DFT results

## V2IrC [P63/mmc]
PET-OMat-S (machine-learned potential) results
remark: without LO-TO splitting
highest optical phonon frequency at Γ: 722 cm-1

## In2GaP2Sb(010) [Imm2, #44], 12.5 Å film
HSE06 results
theoretical band gap: 1.36 eV